Pb5Se4Te in R-3m (+2% biaxial strain in the (0001) plane) was studied in HSE06 hybrid DFT, where its calculated min. direct gap equals 0.905 eV, its E(ε) − E(0) equals 5.402 meV atom⁻¹ and its mean biaxial stress (tension positive) equals 1.397 GPa.